The (100) surface of MnCu4S5 (space group I-4) (16.2 Å film) was studied in HSE06 hybrid DFT, where its electron work function equals 6.0 eV.

Within TM, La5 Te1 Zn2 (space group I4/mcm) is found to have an electronic density of states near the Fermi level (within about 0.4 eV) of 1.181 states/eV per atom.

Ni2 Si2 Ti1 (space group I4/mmm) was studied in r2SCAN+rVV10, where its electronic density of states near the Fermi level (within about 0.4 eV) equals 0.654 states/eV per atom.

The (100) face of Nb2 Sc1 Si2 (space group P4/mbm) (film 17.1 angstroms in thickness) was studied in DFT-LDA, where its electronic density of states near the Fermi level (within about 0.2 eV) equals 0.726 states/eV per atom.

The (010) face of ordered LaGa0.5Al2.5 (space group Amm2) (film 6.6 angstroms in thickness) was studied in r2SCAN meta-GGA, where its surface energy γ equals 1.2 J/m2.

Within r2SCAN meta-GGA, Br1 Cl11 Cs4 Rh2 Tl2 (space group Pm) (close dopant pair) is found to have a defect–defect interaction energy (negative if attractive) of -0.006 eV.

Within HSE06 hybrid DFT, the (001) face of As1 Pd2 Se1 (space group P21/c) (film 5.7 angstroms in thickness) (remark: doubtful: the average over energy may be far from the value at the Fermi level itself, and can even change the other way) is found to have an electronic density of states near the Fermi level (within about 0.2 eV) of 0.209 states/eV per atom.

Neutral tellurium on the selenium site (Te_Se) (site 1 of 3) in Pb6 S1 Se3 Te2 (space group P4mm) (24-atom host supercell, chemical potentials taken from the elemental phases) was studied in DFT (PBEsol), where its formation energy E_f equals 0.4 eV.

Within WC, the (11-20) face of As1 Bi1 K6 (space group P-6m2) (film 14.9 angstroms in thickness) is found to have an electron affinity (EA) of 1.9 eV.

The (11-20) face of C2 Sb1 Sn1 Zr4 (space group P-6m2) (film 6.7 angstroms in thickness) was studied in HSE06 hybrid DFT, where its calculated energy gap equals 0.0 eV.

Within DFT (PBEsol), Al2 Fe3 Ti1 (space group P4/mmm) is found to have a unit-cell edge length a of 2.884 Å and a c-axis lattice parameter of 8.544 Å.

Within DFT (PBEsol), Ta2 V3 W1 (space group R-3m) is found to have a volume of 15 A^3/atom.